{"formula": "zinc blende AlAs", "sg": "F4̄3m", "case": "Mo incorporated on the Al sublattice, q = +1, 2S = 2, no scattering by free electrons or holes", "xc": "HSE06 (partly with r²SCAN force constants) + T-matrix and Boltzmann transport", "remark": "the same calculation in r2SCAN missed its lab check on dopants that give free carriers; the defect's scattering is probably a little low; leaves out scattering by the defect's spin or reorientation", "threshold defect concentration (lowering the lattice thermal conductivity at 300 K by 10%) [cm⁻³]": 3.9e+18, "threshold defect concentration (lowering the lattice thermal conductivity at 300 K by 50%) [cm⁻³]": 5.6e+19}
{"formula": "3C-SiC", "case": "Zr incorporated on the C sublattice, optimal growth conditions for doping, Zr at -1.96 eV and C at -0.58 eV on a chemical-potential scale where the pure elements are 0", "xc": "r²SCAN with HSE06 band edges", "remark": "not converged with the cell's size; an unsure finite-size correction; not checked against measurements", "formation energy with Fermi level at valence band top (charge +4) [eV]": 6.65, "formation energy with Fermi level at valence band top (charge +3) [eV]": 6.82}
{"formula": "bixbyite In₂O₃", "sg": "Ia3̄", "case": "Hf incorporated on the In sublattice paired with an In vacancy, at the global minimum of its migration energy profile", "xc": "r²SCAN", "remark": "not checked against measurements", "lowest principal value of the elastic dipole (positive if it expands the crystal) (charge -2, Fermi level at the valence band top) [eV]": 1.4, "middle principal value of the elastic dipole (positive if it expands the crystal) (charge -2, Fermi level at the valence band top) [eV]": 3.0, "highest principal value of the elastic dipole (positive if it expands the crystal) (charge -2, Fermi level at the valence band top) [eV]": 7.7}
{"formula": "TiN(111), with a full layer of O in the places of the next N, and H on one O in three, carrying the product of O-H* + RuO4 → O* and (RuO4·H)*", "case": "reaction RuO3(OH)* + H2 → (RuO3(OH)·H2)* (with its H-H bond parted), 0.93 nm² periodic slab model", "xc": "optB88-vdW//r²SCAN+rVV10", "remark": "not checked against measurements; a structure isn't fully relaxed; other bonds change too; the path runs on past a lower product; the reference surface relaxed to a lower form", "reaction energy (from the separated reactants to the adsorbed products, with the surface annealed) [eV]": -1.14}
{"formula": "reaction Ti(cyclo[CCHCHCHCH])(CH3)2(Cp)* → Ti(CH3)2(Cp)* + cyclo[CCHCHCHCH]* on Si-terminated C54-TiSi2(111)", "xc": "optB88-vdW//rev-vdW-DF2", "remark": "the same calculation in rev-vdW-DF2 missed its lab check; the path may rise further; only an estimate, as no saddle converged", "activation barrier from the adsorbed reactant [eV]": 0.90}
{"formula": "krypton–indium neutral-atom pair in isolation", "case": "μ < 0 if In is δ−, lowest-energy electronic solution found", "xc": "scalar-relativistic r²SCAN", "dipole moment (1.3 Å apart) [D]": -4.72, "dipole moment (1.4 Å apart) [D]": -4.98, "dipole moment (1.5 Å apart) [D]": -5.15, "dipole moment (1.6 Å apart) [D]": -5.19, "dipole moment (1.8 Å apart) [D]": -4.98, "dipole moment (2 Å apart) [D]": -4.46}
{"formula": "monoclinic HfO₂", "sg": "P2₁/c", "case": "Ba incorporated on the Hf sublattice paired with H at an interstitial site, charge -1, C1 symmetry, local vibrational mode: the highest of 2, mainly a stretch of O-H", "xc": "r²SCAN", "harmonic wavenumber [cm-1]": 3547, "harmonic wavenumber (D in place of the defect's H) [cm-1]": 2580, "harmonic wavenumber (¹⁸O in place of ¹⁶O at an O 0.97 Å from the defect's H) [cm-1]": 3536}
{"formula": "IrSi", "sg": "Pnma", "case": "glide by [010] on the (001) slip plane, interplanar spacing at the slip plane 0.80 Å, lattice parameters b < a < c", "xc": "PBEsol on r²SCAN geometries", "remark": "not checked against measurements", "unstable stacking fault energy (relaxed only along the normal) [mJ/m²]": 2724}
{"formula": "polar Pca2₁ phase of ZrO₂ with 6.25 cat.% Y and 6.25 cat.% Nb", "case": "stress-free, Zr₂₈Y₂Nb₂O₆₄ SQS supercell, one configuration", "xc": "HSE06 on r²SCAN+rVV10 geometries", "remark": "not checked against measurements", "computed band gap (counting any defect levels) [eV]": 4.7}
{"formula": "polar orthorhombic (Pca21) HfO₂ with Gd on 6.25% of the cation sites and compensating vacancies on 1.56% of the O sites", "case": "coherently strained (111) film, 0% biaxial, disorder represented by one Hf₃₀Gd₂O₆₃ quasirandom cell, single ferroelectric domain, 1-axis long, 3-axis parallel to the fluorite-referenced polarization", "xc": "r²SCAN+rVV10", "remark": "not checked against measurements", "elastic constant C11 [GPa]": 384, "elastic constant C22 [GPa]": 393, "elastic constant C33 [GPa]": 388, "elastic constant C23 [GPa]": 129, "elastic constant C13 [GPa]": 117, "elastic constant C12 [GPa]": 151}
{"formula": "interstitial hydrogen in amorphous indium gallium zinc oxide (In:Ga:Zn = 3:1:1)", "case": "sample #4, 168 atoms", "xc": "r²SCAN + transition-state theory", "remark": "a learned potential made the glass; the activation energy is too high, to judge by measurements", "log10 of the defect's diffusivity in cm²/s (charge +1, at 100 °C)": -18.5, "log10 of the defect's diffusivity in cm²/s (charge +1, at 200 °C)": -15.1, "log10 of the defect's diffusivity in cm²/s (charge +1, at 300 °C)": -12.8, "log10 of the defect's diffusivity in cm²/s (charge +1, at 400 °C)": -11.2}
{"formula": "reaction Mo(C6H6)2* → Mo(cyclo[CCHCHCHCHCH])(C6H6)* + H* on Si-terminated hexagonal MoSi2(10-11)", "xc": "rev-vdW-DF2", "remark": "this method puts whole depositions too far uphill", "reaction energy (each species adsorbed separately) [eV]": -1.66}